ordered Si$_{0.5}$Ge$_{0.5}$ [R$\bar{3}$m], C replacing Ge, biaxial ε$_∥$ = -1% in (0001) ({111} in cubic indices), 1/14 substitution
functional: HSE06@PBE
theoretical widest gap near the Fermi level: 0.948 eV
theoretical gap between filled and empty levels: 0.948 eV
measured: Si0.5Ge0.5 (alloy, amorphous): optical gap 1.43 eV (film, hydrogenated a-Si,Ge:H, about 50 at.% Ge, magnetron sputtered, Tauc plot)